With r2SCAN, we obtain for a B_Si center in 4H-SiC (P6₃mc, no. 186) (Si_h site, net magnetic moment 1 μB when the charge is 0 and 0 μB when it is -1) (remark: such values missed their lab check) an effective vibrational energy ħΩ of the charge 0 state along the 0/-1 configuration coordinate of 34 meV, a relaxation energy in charge state -1, from the equilibrium geometry of charge state 0 of 0.97 eV, a Huang–Rhys factor in charge state -1, starting from the geometry of charge state 0 of 13, an effective vibrational energy ħΩ of the charge -1 state along the 0/-1 configuration coordinate of 75 meV and a FWHM at 0 K of the luminescence from electron capture by a centre of charge 0 of 0.56 eV.
With r2SCAN, we obtain for Ru on Zr's site in monoclinic ZrO2 (P21/c) (net spin 2 μB at charge +2 and 3 μB at charge +1) (remark: the spin is unsure; a lower electronic state was found; such values missed their lab check) an effective vibrational energy ħΩ of the charge +2 state along the +2/+1 configuration coordinate of 31 meV, a relaxation energy in charge state +1, from the equilibrium geometry of charge state +2 of 1.30 eV, a Huang–Rhys factor in charge state +1, starting from the geometry of charge state +2 of 45, an effective vibrational energy ħΩ of the charge +1 state along the +2/+1 configuration coordinate of 24 meV and a FWHM at 0 K of the luminescence from electron capture by a centre of charge +2 of 0.53 eV.
With DD-r2SCAN, we obtain for interstitial O in InGaZnO4 (P2/m) (with its cations ordered, net spin 0 μB at charge +2 and 1 μB at charge +1) (remark: one vibration describes it poorly; such values missed their lab check) an effective vibrational energy ħΩ of the charge +2 state along the +2/+1 configuration coordinate of 43 meV and an effective vibrational energy ħΩ of the charge +1 state along the +2/+1 configuration coordinate of 29 meV.
With r2SCAN, we obtain for a Se_N center in β-Si₃N₄ (P6₃/m, no. 176) (on N bonded to 3 Si at 1.73 Å on average, magnetization 1 μB per cell at charge +2 and 0 μB per cell at charge +1, not the lowest-energy form at charge +1) (remark: one charge would lose its carrier to a band; such values missed their lab check) an effective vibrational energy ħΩ of the charge +2 state along the +2/+1 configuration coordinate of 52 meV, a relaxation energy in charge state +1, from the equilibrium geometry of charge state +2 of 0.73 eV, a Huang–Rhys factor in charge state +1, starting from the geometry of charge state +2 of 10, an effective vibrational energy ħΩ of the charge +1 state along the +2/+1 configuration coordinate of 60 meV and a FWHM at 0 K of the luminescence from electron capture by a centre of charge +2 of 0.59 eV.
With r2SCAN, we obtain for Li on Ga's site in wurtzite GaN (P63mc) (net spin 1 μB at charge -1 and 0 μB at charge -2) (remark: such values missed their lab check) an effective vibrational energy ħΩ of the charge -1 state along the -1/-2 configuration coordinate of 30 meV, a relaxation energy in charge state -2, from the equilibrium geometry of charge state -1 of 0.56 eV, a Huang–Rhys factor in charge state -2, starting from the geometry of charge state -1 of 11, an effective vibrational energy ħΩ of the charge -2 state along the -1/-2 configuration coordinate of 44 meV and a FWHM at 0 K of the luminescence from electron capture by a centre of charge -1 of 0.44 eV.
Calculations on a Va_Ga center in GaAs (overall spin moment 1 μB when the defect charge is -2, 0 μB when it is -3) with r2SCAN (remark: such values missed their lab check) yield an effective vibrational energy ħΩ of the charge -2 state along the -2/-3 configuration coordinate of 11 meV, a relaxation energy in charge state -3, from the equilibrium geometry of charge state -2 of 0.14 eV, a Huang–Rhys factor in charge state -3, starting from the geometry of charge state -2 of 9.7, an effective vibrational energy ħΩ of the charge -3 state along the -2/-3 configuration coordinate of 14 meV and a FWHM at 0 K of the luminescence from electron capture by a centre of charge -2 of 0.12 eV.
With r2SCAN, we obtain for an Al_Si center in quartz (SiO₂) (P3₂21, no. 154) (overall spin moment 1 μB when the defect charge is 0, 0 μB when it is -1) (remark: such values missed their lab check) an effective vibrational energy ħΩ of the charge 0 state along the 0/-1 configuration coordinate of 40 meV, a relaxation energy in charge state -1, from the equilibrium geometry of charge state 0 of 0.62 eV, a Huang–Rhys factor in charge state -1, starting from the geometry of charge state 0 of 8.9, an effective vibrational energy ħΩ of the charge -1 state along the 0/-1 configuration coordinate of 46 meV and a FWHM at 0 K of the luminescence from electron capture by a centre of charge 0 of 0.56 eV.
With r2SCAN, we obtain for a Ca_Al center in corundum (Al₂O₃) (overall spin moment 2 μB when the defect charge is +1, 1 μB when it is 0) (remark: such values missed their lab check) an effective vibrational energy ħΩ of the charge +1 state along the +1/0 configuration coordinate of 38 meV, a relaxation energy in charge state 0, from the equilibrium geometry of charge state +1 of 0.67 eV, a Huang–Rhys factor in charge state 0, starting from the geometry of charge state +1 of 8.4, an effective vibrational energy ħΩ of the charge 0 state along the +1/0 configuration coordinate of 58 meV and a FWHM at 0 K of the luminescence from electron capture by a centre of charge +1 of 0.55 eV.
With r2SCAN, we obtain for the Hᵢ–Hᵢ center in baddeleyite-type HfO₂ (overall spin moment 1 μB when the defect charge is +1, 0 μB when it is 0, metastable arrangement when it is +1) (remark: one charge is never the lowest (negative U); one vibration describes it poorly; such values missed their lab check) an effective vibrational energy ħΩ of the charge +1 state along the +1/0 configuration coordinate of 85 meV, a Huang–Rhys factor in charge state 0, starting from the geometry of charge state +1 of 48 and an effective vibrational energy ħΩ of the charge 0 state along the +1/0 configuration coordinate of 88 meV.
With r2SCAN, we obtain for a Mg_Ga center in β-Ga₂O₃ (C2/m, no. 12) (Ga site in a shell of 6 O, mean radius 2.00 Å, charge states 0 and -1 with net moments of 1 μB and 0 μB respectively) (remark: this level is far from its measurements; such values missed their lab check) an effective vibrational energy ħΩ of the charge 0 state along the 0/-1 configuration coordinate of 30 meV, a relaxation energy in charge state -1, from the equilibrium geometry of charge state 0 of 0.45 eV, a Huang–Rhys factor in charge state -1, starting from the geometry of charge state 0 of 7.5, an effective vibrational energy ħΩ of the charge -1 state along the 0/-1 configuration coordinate of 40 meV and a FWHM at 0 K of the luminescence from electron capture by a centre of charge 0 of 0.42 eV.
With DD-r2SCAN, we obtain for a Hᵢ center in Ge (overall spin moment 1 μB when the defect charge is 0, 0 μB when it is -1, metastable arrangement when it is 0) (remark: one charge is never the lowest (negative U); such values missed their lab check) an effective vibrational energy ħΩ of the charge 0 state along the 0/-1 configuration coordinate of 13 meV, a relaxation energy in charge state -1, from the equilibrium geometry of charge state 0 of 0.12 eV, a Huang–Rhys factor in charge state -1, starting from the geometry of charge state 0 of 8.3, an effective vibrational energy ħΩ of the charge -1 state along the 0/-1 configuration coordinate of 14 meV and a FWHM at 0 K of the luminescence from electron capture by a centre of charge 0 of 0.10 eV.
Calculations on Ga on P's site in zinc-blende InP (F-43m) (net spin 2 μB at charge +2 and 3 μB at charge +1) with HISS (remark: one charge is never the lowest (negative U); the same atoms are lower as another defect; the spin is unsure; such values missed their lab check) yield an effective vibrational energy ħΩ of the charge +2 state along the +2/+1 configuration coordinate of 9 meV, a relaxation energy in charge state +1, from the equilibrium geometry of charge state +2 of 0.79 eV, a Huang–Rhys factor in charge state +1, starting from the geometry of charge state +2 of 43, an effective vibrational energy ħΩ of the charge +1 state along the +2/+1 configuration coordinate of 18 meV and a FWHM at 0 K of the luminescence from electron capture by a centre of charge +2 of 0.24 eV.